Simulation summary

Zn2GeSiP4 (I-4, #82) by DD-PBE0 => calculated largest spacing between adjacent energy levels near the Fermi level 1.627 eV, calculated energy gap between occupied and unoccupied states 1.627 eV